Formula & Symmetry & Case & Method & Mean lattice thermal conductivity in grains of 50 nm at 300 K by the Boltzmann equation in a learned potential, with one element's mass changed [W/(m K)] \\
\hline
Ga$_2$MgO$_4$ & P4$_1$22 & temperature: 300, grain: 50, mass of: Mg, mass: 50.9 & Boltzmann equation in PET-OMat, on a structure that the potential relaxed and DFT didn't, with Mg's mass set to 50.9 & 7.43 \\